Calculated properties

r²SCAN+rVV10 run on low-cristobalite SiO2(101) with 4.9 single silanol groups per square nanometre, reaction O-SiH2I* + O3 → O-SiHI(OOOH)* (oxidant's insertion; following O-H* + SiH2I2 → O-SiH2I* + HI; the grafted Si is bonded to one O of the surface), 1.63 nm² simulation cell finished: length of the new Si-O bond in the product = 1.66 Å, length of the new H-O bond in the product = 0.99 Å
r²SCAN+rVV10 run on OH-terminated α-Al2O3(0001) with a bridging-OH coverage of 15.3 per nm², reaction O-H* + O-Si(OEt)3* → (O)2Si(OEt)2* + EtOH (later ligand exchange; following O-H* + Si(OEt)4 → O-Si(OEt)3* + EtOH; the grafted Si is bonded to one O of the surface), 1.37 nm² simulation cell finished: length of the new Si-O bond in the product = 1.60 Å